{"formula": "RbO2Cl", "sg": "Cmcm", "xc": "PBEsol+D3(BJ)", "remark": "without LO-TO splitting", "highest phonon wavenumber at q = 0 (without LO–TO splitting) [cm-1]": 824}
{"formula": "Sn3Se4Te2", "sg": "P-3m1", "case": "-1.6% axial strain in the [11-20] direction", "xc": "r2SCAN+D3(BJ)", "remark": "without LO-TO splitting", "highest phonon wavenumber at q = 0 (without LO–TO splitting) [cm-1]": 246}